bare anatase TiO2(101), ordered monolayer of the amine C18H39N (R-NH2 → RNH2*, R = octadecyl), 5.17 molecules per nm², 2 per cell | r2SCAN+rVV10 on rev-vdW-DF2 geometries (remark: this kind of calculation missed its lab check; such changes were mostly too negative) | work function shift ΔΦ on coating (vacuum-level step, excluding band bending) -2.92 eV
unfunctionalized TiN(100), ordered monolayer of the amine C12H27N (R-NH2 → RNH2*, R = dodecyl), 4.48 molecules/nm², 2 per cell | optB88-vdW on rev-vdW-DF2 geometries (remark: this kind of calculation missed its lab check; such changes were mostly too negative; noisy by about 0.05 eV) | ΔΦ -1.65 eV
bare Cu(100), ordered monolayer of the thiol C6H6S (R-SH → RS* + ½ H2, R = phenyl), 3.94 molecules per nm², 2 per cell | rev-vdW-DF2 (remark: this kind of calculation missed its lab check; without the metal adatoms that real thiolates bind; such changes were mostly too negative) | ΔΦ -1.46 eV
HfO2(-111) (monoclinic, clean surface), ordered monolayer of the carboxylic acid C13H23F3O2 (R-COOH → RCOO* + H*, R = 12,12,12-trifluorododecyl, H* on a surface anion), 4.58 molecules/nm², 2 per cell | optB88-vdW on rev-vdW-DF2 geometries (remark: this kind of calculation missed its lab check; such changes were mostly too negative) | work function shift ΔΦ on coating (vacuum-level step, excluding band bending) 1.28 eV
WO3(001) (monoclinic, clean surface), ordered monolayer of the phosphonic acid C11H25O4P (R-PO(OH)2 → RPO3H* + H*, R = 11-hydroxyundecyl, H* on a surface anion), 3.69 molecules/nm², 2 per cell | optB88-vdW on rev-vdW-DF2 geometries (remark: this kind of calculation missed its lab check; such changes were mostly too negative; protons moved, so the layer isn't quite the equation's product) | work function shift ΔΦ on coating (vacuum-level step, excluding band bending) -1.79 eV
hydroxylated α-Al2O3(0001), with 15.3 bridging OH per nm², ordered monolayer of the silanetriol C11H26O3Si (O-H* + R-Si(OH)3 → O-Si(OH)2R* + H2O, R = undecyl), 5.11 molecules per nm², 1 per cell | r2SCAN+rVV10 on rev-vdW-DF2 geometries (remark: this kind of calculation missed its lab check; such changes were mostly too negative; the silanes aren't cross-linked) | work function shift ΔΦ on coating (vacuum-level step, excluding band bending) 1.02 eV
unmodified cobalt (0001), ordered monolayer of the phosphonic acid C11H23O3P (R-PO(OH)2 → RPO3H* + ½ H2, R = undec-10-enyl), 3.17 molecules/nm², 1 per cell | BEEF-vdW on rev-vdW-DF2 geometries (remark: this kind of calculation missed its lab check; such changes were mostly too negative) | ΔΦ -0.80 eV
unmodified iridium (111), ordered monolayer of the thiol C4H10S (R-SH → RS* + ½ H2, R = butyl), 4.49 molecules/nm², 2 per cell | optB88-vdW on rev-vdW-DF2 geometries (remark: this kind of calculation missed its lab check; such changes were mostly too negative; noisy by about 0.05 eV) | ΔΦ -2.06 eV
unfunctionalized Cu2O(111), ordered monolayer of the sulfonic acid C4H10O3S (R-SO3H → RSO3* + H*, R = butyl, H* on a surface anion), 4.84 molecules/nm², 3 per cell | r2SCAN+rVV10 on rev-vdW-DF2 geometries (remark: this kind of calculation missed its lab check; such changes were mostly too negative; a non-stoichiometric surface may be more stable; not every molecule is bonded to the surface; protons moved, so the layer isn't quite the equation's product; includes a rearrangement of the surface) | work function shift ΔΦ on coating (vacuum-level step, excluding band bending) -1.46 eV
bare W(110), ordered monolayer of the sulfonic acid C8H18O3S (R-SO3H → RSO3* + ½ H2, R = octyl), 4.04 molecules per nm², 2 per cell | r2SCAN+rVV10 on rev-vdW-DF2 geometries (remark: this kind of calculation missed its lab check; such changes were mostly too negative) | ΔΦ -3.44 eV
bare Ru(0001), ordered monolayer of the carboxylic acid C12H24O2 (R-COOH → RCOO* + ½ H2, R = undecyl), 3.97 molecules per nm², 1 per cell | r2SCAN+rVV10 on rev-vdW-DF2 geometries (remark: this kind of calculation missed its lab check; such changes were mostly too negative) | ΔΦ -1.53 eV
(0001) plane of low quartz (α-SiO2) with a silanol number of 9.7 OH/nm² (all geminal), ordered monolayer of the aminosilane C16H37NSi (O-H* + R-SiMe2(NMe2) → O-SiMe2R* + HNMe2, R = dodecyl), 1.95 molecules/nm², 2 per cell | rev-vdW-DF2 (remark: this kind of calculation missed its lab check; such changes were mostly too negative) | work function shift ΔΦ on coating (vacuum-level step, excluding band bending) -0.89 eV